Computed values

r²SCAN+rVV10 run on Hf3O7 (space group Immm) finished: net spin moment = 0.00 μ_B/atom
r²SCAN+rVV10 run on ThTe2 (space group P4/n) finished: formation energy from the elements = -1.43 eV/atom